Q: What does ωB97M-V//ωB97X-D3(BJ) give for the gas-phase dissociation HfMe2⁻ → HfMe⁻ + CH3 (remark: not checked against measurements)?
A: The dissociation energy at 0 K is 3.37 eV.

Q: What does r2SCAN-D4//ωB97X-D3(BJ) give for the reaction TaF5(AsH3)(g) + e⁻ → TaF5(g) + AsH3⁺(g) + 2e⁻ (remark: not checked against measurements)?
A: The thermochemical threshold energy at 0 K is 10.13 eV.

Task: estimate the HSE06 + transition-state theory with r2SCAN prefactors result for H interstitial in 1:4:1 (In:Ga:Zn) amorphous In-Ga-Zn oxide (averaged across samples) (remark: a learned potential made the glass; the activation energy is too high, to judge by measurements).
Answer: log10 of the defect's diffusivity in cm²/s (at 100 °C, Fermi level at the conduction band minimum, with trapping at charge -1) -20.1, log10 of the defect's diffusivity in cm²/s (at 200 °C, Fermi level at the conduction band minimum, with trapping at charge -1) -16.1, log10 of the defect's diffusivity in cm²/s (at 300 °C, Fermi level at the conduction band minimum, with trapping at charge -1) -13.6 and log10 of the defect's diffusivity in cm²/s (at 400 °C, Fermi level at the conduction band minimum, with trapping at charge -1) -11.8

Task: estimate the r2SCAN on HSE06 geometries result for a defect pair of a tin dopant on a hafnium site and interstitial hydrogen in monoclinic hafnium oxide (charge 0, spin 1/2, about C1 symmetry, nucleus: H with 1 O at 0.97 Å and 1 Hf at 2.38 Å, part of the defect, 2.67 Å from the atom with the most spin) (remark: this charge is never the stable one).
Answer: isotropic ¹H hyperfine coupling a -3.15 MHz, axial ¹H hyperfine coupling b (A∥ = a + 2b) 3.57 MHz and net spin on the atom (in its Voronoi cell) 0.004 electrons

Task: estimate the B2GP-PLYP-D3(BJ)//ωB97X-D3(BJ) result for the gas-phase dissociative electron attachment e⁻ + Rh(EtCp)(C2H4) → Rh(EtCp)⁻ + C2H4 (remark: not checked against measurements).
Answer: thermochemical threshold energy at 0 K 1.64 eV

Task: estimate the rev-vdW-DF2//r2SCAN+rVV10 result for the reaction O-Hf(OiPr)3* + H2O → O-Hf(OH)(OiPr)2* + iPrOH (co-reactant's ligand exchange; following O-H* + Hf(OiPr)4 → O-Hf(OiPr)3* + iPrOH; the grafted Hf is bonded to one O and one OH of the surface) on hydroxylated α-cristobalite SiO2(101) with 4.9 single silanols per nm² (1.63 nm² slab cell) (remark: not checked against measurements; the reference surface relaxed to a lower form).
Answer: adsorption energy before reaction (negative if bound) -0.77 eV, reaction energy (from the separated reactants to the separated products) 0.16 eV, reaction energy (from the separated reactants to the adsorbed products, before desorption) -0.60 eV and desorption energy of the gaseous product 0.76 eV

Q: What does HSE06 ΔSCF on r2SCAN geometries give for a Ga atom (with a share of the trapped electrons; neighbours O at 1.83, 1.90 and 1.99 Å; nearest metal In at 2.57 Å; 2.92 Å from the defect) at interstitial H (charge -1; as a hydroxyl; nearest metals Zn at 2.4 Å, Zn at 2.5 Å, Zn at 2.8 Å, In at 2.9 Å and Ga at 2.9 Å) in amorphous In-Ga-Zn oxide (In:Ga:Zn = 1:3:2) (remark: not checked against measurements; a learned potential made the glass; metals trap two of the electrons, and in HSE06 such forms are almost never as stable as charge +1; without the cell's charged background, about 0.2 eV higher per unit of positive charge)?
A: The core-level Ga 2p binding-energy shift (relative to its element's mean in the defect-free film) is -0.58 eV.

Task: estimate the LAK on r2SCAN geometries result for an O atom (bonded to 2 In and 1 Ga; 3.09 Å from the defect) at an O vacancy holding two H (charge +2; as one H on metal and a hydroxyl; the missing O was bonded to 2 In, 1 Ga and 1 Zn; nearest metals In at 1.6 Å, Ga at 2.4 Å, In at 2.5 Å, Zn at 2.8 Å and In at 3.7 Å) in amorphous mixed oxide of indium, gallium and zinc in the atomic proportions 4:1:1 (remark: such values missed their lab check; a learned potential made the glass).
Answer: quadrupole coupling C_Q of ¹⁷O 4.74 MHz

Q: What does r2SCAN-D4/SMD//B3LYP-D4 give for Si–Si scission by HF2⁻(aq) at SiF-Si in the Si(100) cluster model (dimer backbond, H-terminated Si9 cage) (3 additional explicit water molecules, 1 M etchant, associative mechanism) (remark: this method missed its lab check; no saddle was found, so a constrained structure stands in for it; in ωB97M-V/SMD it lies below a neighboring minimum, so is no barrier from that side)?
A: The Gibbs energy of the second transition state relative to the separated reactants (Si-Si breaks, 25 °C) is 55.0 kJ/mol.

Task: estimate the r2SCAN ΔSCF on r2SCAN+rVV10 geometries result for a C atom (in C4H4S; bonded to H and 2 C, and to Mo of the surface; C-C 1.43 to 1.44 Å, C-surface Mo 2.25 Å) of reacted thiophene (rearranged) on pristine molybdenum (110) substrate (coverage = 0.89/nm2) (remark: not checked against measurements; other products may be lower).
Answer: core-level C 1s binding-energy shift (relative to C bonded to H and 2 C in gaseous thiophene, after adding the adsorbate-free surface's work function) -1.54 eV, initial-state part of the C 1s shift (relative to C bonded to H and 2 C in gaseous thiophene, after adding the adsorbate-free surface's work function) 1.45 eV and final-state (screening) part of the C 1s shift (relative to C bonded to H and 2 C in gaseous thiophene, after adding the adsorbate-free surface's work function) -2.99 eV

Q: What does PBE0-D3(BJ)//ωB97X-D3(BJ) give for the entrance-channel complex of the gas-phase MoO2Br2 + AlH(CH3)2 → MoH(O)2Br + Al(CH3)2Br exchange reaction (singlet spin state) (remark: not checked against measurements)?
A: The enthalpy at 298 K relative to the separated reactants is -86.3 kJ/mol.

Q: What does LC-ωPBE-D3(BJ)/SMD//B3LYP-D4 give for the aqueous-phase reaction between HF and Si(OH)(OSiH3)2(NHSiH3) forming SiH3(NH2) and SiF(OH)(OSiH3)2 (purely implicit solvation in pure water, undissociated molecules at 1 M) (remark: checked against only a few measurements; the continuum hydrates HF too weakly)?
A: The Gibbs energy of reaction at 25 °C is -60.1 kJ/mol.

Task: estimate the HSE06 result for a defect pair of a carbon dopant on a silicon site and a nitrogen monovacancy in β-silicon nitride (charge -2, spin 1/2, on the N site with 3 Si at a mean 1.74 Å, about C1 symmetry, nucleus: Si with 4 N at 1.72 to 1.73 Å, 2.59 Å from the atom with the most spin) (remark: the isotropic part lacks core polarization).
Answer: isotropic ²⁹Si hyperfine coupling a -58.8 MHz and axial ²⁹Si hyperfine coupling b (A∥ = a + 2b) -3.64 MHz

Q: What does r2SCAN-D4//ωB97X-D3(BJ) give for the gas-phase silylation Ir(EtCp)(cod) + SiH4 → Ir(SiH3)(cod) + EtCpH (EtCpH: 1-ethylcyclopentadiene, cod: 1,5-cyclooctadiene) (remark: not checked against measurements)?
A: The transition-state enthalpy at 298 K (relative to the separated reactants, singlet path, step 2 of 2) is 105.4 kJ/mol.

Q: What does RPBE on rescaled r2SCAN geometries give for Cl trapped at a vacancy of Rh in rhodium aluminide (RhAl) (Pm-3m, #221) (chlorine with 8 Al and 5 Rh in its coordination shell) (remark: not checked against measurements; the small cell strains the interstitial, raising its energy)?
A: The binding energy of interstitial Cl to the vacancy (positive if they attract, without zero-point energy) is 4.00 eV and the binding energy of interstitial Cl to the vacancy (positive if they attract, with zero-point energy from r2SCAN) is 4.04 eV.

Task: estimate the optB88-vdW//rev-vdW-DF2 result for the bond scission of adsorbed CH3CH(CH3)OH that gives CH3C(CH3)OH* and H* on ruthenium (0001) (remark: not checked against measurements).
Answer: reaction energy (each species adsorbed separately) -0.03 eV

Q: What does LAK on r2SCAN geometries give for an O atom (bonded to 4 In; 3.75 Å from the defect) at an O vacancy (charge 0; the missing O was bonded to 3 In and 1 Ga; nearest metals Ga at 1.5 Å, In at 1.8 Å, In at 2.4 Å, In at 3.3 Å and Ga at 3.3 Å) in amorphous indium gallium oxide with an atomic In:Ga ratio of 3:1 (remark: such values missed their lab check; a learned potential made the glass)?
A: The quadrupole coupling C_Q of ¹⁷O is -1.56 MHz.

Task: estimate the CCSD(T)//ωB97X-D3(BJ) result for the gas-phase dissociative ionization e⁻ + In(NHMe) → In + NHMe⁺ (rearranged) + 2 e⁻ (remark: not checked against measurements).
Answer: thermochemical threshold energy at 0 K 8.69 eV

Q: What does LAK ΔSCF on r2SCAN geometries give for an In atom (with a share of the trapped electrons; neighbours O at 2.19, 2.21, 2.35 and 2.39 Å; nearest metal Ga at 2.83 Å; 3.14 Å from the defect) at interstitial H (charge -1; as a hydroxyl; nearest metals Ga at 2.5 Å, Ga at 2.6 Å, Ga at 2.6 Å, In at 2.9 Å and In at 2.9 Å) in amorphous mixed oxide of indium, gallium and zinc in the atomic proportions 2:3:1 (remark: not checked against measurements; a learned potential made the glass; it may ionize in a larger cell; metals trap two of the electrons, and in HSE06 such forms are almost never as stable as charge +1; without the cell's charged background, about 0.2 eV higher per unit of positive charge)?
A: The core-level In 3d binding-energy shift (relative to its element's mean in the defect-free film) is -0.62 eV.

Q: What does LAK on r2SCAN geometries give for a Ga atom (bonded to 5 O at 1.84 to 2.08 Å) in amorphous gallium zinc oxide with an atomic Ga:Zn ratio of 5:1 (pristine structure from quench run 2) (remark: such values missed their lab check; a learned potential made the glass)?
A: The quadrupole coupling C_Q of ⁷¹Ga is -24.3 MHz.

Task: estimate the PBE0-D3(BJ)/SMD//B3LYP-D4 result for Ge-Ge bond oxidation by HO2⁻ in water (Ge cluster model Ge(GeH3)2F-GeH3) (reactants plus 3 explicit H2O, etchant conc. 1 M, multistep oxidative route) (remark: this method missed its lab check; no saddle was found, so a constrained structure stands in for it; in ωB97M-V/SMD it lies below a neighboring minimum, so is no barrier from that side).
Answer: Gibbs energy of the first transition state relative to the separated reactants (Ge-O forms, 25 °C) 20.6 kJ/mol

Q: What does RPBE//r2SCAN+rVV10 give for the reaction CH3Cl(g) → CH3* + Cl* (dissociative adsorption) at two neighbouring top atoms (bare Si and bare Si) on 4H-SiC(0001) with all other sites capped by H (0.98 nm² slab cell) (remark: not checked against measurements; its electronic state is in doubt)?
A: The adsorption energy before reaction (negative if bound) is 0.24 eV and the reaction energy (from the separated reactants to the product) is -3.84 eV.

Q: What does rev-vdW-DF2 on r2SCAN+rVV10 geometries give for W adatom on a free-standing 1H-MoSe2 monolayer with a V_Se2 column vacancy (top and bottom Se of the same column missing) (remark: the same calculation in r2SCAN+rVV10 missed its lab check)?
A: The binding energy (at its deepest site, against the free atom, positive if bound) is 6.05 eV, the energy relative to the free atom (at the transition state for passing through) is -3.78 eV, the energy relative to an adatom on the pristine sheet (at its deepest site) is -4.31 eV and the energy relative to an adatom on the pristine sheet (at the transition state for passing through) is -2.04 eV.

Task: estimate the HSE06-D3//r2SCAN+rVV10 result for atomic N adsorbed on Ge(100)-(2×1), with one H on each dimer atom (adsorbate loading of 0.78 per nm²) (remark: not checked against measurements; at best metastable, as a reacted form is lower in r2SCAN+rVV10; a bond of the surface opens).
Answer: adsorption energy (negative if bound) -3.17 eV and adsorption energy (against half a free N2 molecule) 1.73 eV

Q: What does ωB97M-V//r2SCAN+rVV10 give for the etch reaction GaF3(s) + C2H6(g) → GaF2(C2H5)(g) + HF(g) of GaF3(s) (R-3c) (remark: only r2SCAN+rVV10 has a lab check's verdict)?
A: The overall reaction energy per atom removed is 3.29 eV.

Task: estimate the rev-vdW-DF2 result for Ti(OMe)4 adsorbed on Ir(111), with a quarter layer of O in fcc hollows (2×2) (adsorbed without dissociation, 0.98/nm²) (remark: not checked against measurements; counts from the monomer, though the vapour can be largely dimers; a bond of the surface opens).
Answer: adsorption energy (negative if bound) -2.14 eV

Task: estimate the DD-PBE0 + transition-state theory with r2SCAN prefactors result for H interstitial in 1:3:6 (In:Ga:Zn) amorphous In-Ga-Zn oxide (154-atom cell, configuration 8) (remark: a learned potential made the glass; the activation energy is too high, to judge by measurements).
Answer: log10 of the defect's diffusivity in cm²/s (charge +1, at 100 °C) -17.6, log10 of the defect's diffusivity in cm²/s (charge +1, at 200 °C) -14.0, log10 of the defect's diffusivity in cm²/s (charge +1, at 300 °C) -11.8 and log10 of the defect's diffusivity in cm²/s (charge +1, at 400 °C) -10.2

Q: What does r²SCAN give for the 12 O atoms (those within 4 Å of the defect) at interstitial H (charge -1; as H on metal; nearest metals In at 1.8 Å, In at 2.1 Å, Zn at 2.3 Å, In at 3.2 Å and In at 3.3 Å) in amorphous mixed oxide of indium, gallium and zinc in the atomic proportions 5:1:3 (remark: not checked against measurements; a learned potential made the glass; usually not the lowest form at this charge; includes a lasting rearrangement of the glass; without the cell's charged background, about 0.2 eV higher per unit of positive charge)?
A: The mean initial-state O 1s binding-energy shift (relative to the same atoms without the defect) is -0.01 eV.

Task: estimate the RPBE on r2SCAN geometries result for Pt on Cu's site at the extrinsic stacking fault on (111) in Cu (Fm-3m) (remark: not checked against measurements).
Answer: segregation energy (on the site nearest the fault plane, negative if bound) 0.011 eV and segregation energy (on the lowest site near the fault, negative if bound) 0.003 eV

Task: estimate the transition-state theory on r2SCAN+rVV10 result for the reaction O-H* + Ru(EtCp)(dmpd) → O-Ru(EtCp)* + Hdmpd (Ru(EtCp)(dmpd) = (2,4-dimethylpentadienyl)(ethylcyclopentadienyl)ruthenium) on a-TiO2 with a surface OH coverage of 4.1 per nm² (A = 1.46 nm², P = 10 Pa) (remark: this method missed its lab check on sticking probabilities; a lower path may exist; one patch of a glass that a learned potential made).
Answer: Arrhenius activation energy of the reaction from the adsorbed state (250 °C) 0.80 eV, log10 of the prefactor of the reaction from the adsorbed state in s⁻¹ (250 °C) 11.8, log10 of the rate constant of the reaction from the adsorbed state in s⁻¹ (250 °C) 4.1, log10 of the reverse rate constant in s⁻¹ (250 °C) 6.6 and log10 of the forward rate per site in s⁻¹, ignoring the reverse reaction (250 °C) 2.7

Q: What does CCSD(T)//ωB97X-D3(BJ) give for the CF3 + H channel of gas-phase CHF3 dissociation (remark: not checked against measurements)?
A: The bond dissociation energy at 0 K is 4.54 eV.

Task: estimate the HISS result for V_O–2H complex near the interface of a-SiO2 on a-InGaZnO4 (6.4 Å into the a-InGaZnO4 from interface 1) (remark: one site in one model; a nearby site is lower; a lower state of another sort isn't counted; a lower structure may be missing; the passivant doesn't stay bonded at the defect; includes a wider rearrangement of the stack; an unsure charge correction; its depth differs with its charge; not checked against measurements).
Answer: binding energy (positive if bound) relative to 2 free H atoms (Fermi level at the VBM of amorphous InGaZnO4) 12.49 eV and binding energy (positive if bound) relative to 2 free H atoms (Fermi level at mid-gap of amorphous InGaZnO4) 8.94 eV